First-principles data

The reaction O-H* + Mo(NtBu)2(NMe2)2 → O-Mo(NtBu)(NHtBu)(NMe2)2* (Mo(NtBu)2(NMe2)2 = bis(tert-butylimido)bis(dimethylamido)molybdenum) on hydroxylated m-ZrO2(-111) with 4.5 × 10¹⁴ bridging OH/cm² (1.33 nm² surface unit cell) was studied in optB88-vdW//r²SCAN+rVV10 (remark: not checked against measurements; the product is barely a minimum), where its reaction energy (from the separated reactants to the adsorbed products) equals -1.82 eV.
Within r²SCAN+rVV10//rev-vdW-DF2, the conversion of AlF* + H* to Al* + HF* over the molybdenum (110) surface (remark: this method puts whole depositions too far uphill) is found to have a reaction energy (each species adsorbed separately) of 2.50 eV.